Computed values

When WCo3N5 in P3m1 (non-spin-polarized) is calculated with r²SCAN, the heat of formation is 0.01 eV per atom.

We ran rev-vdW-DF2 on YSbS3 in Pnma and found that its V/N is 22.7 Å³ per atom.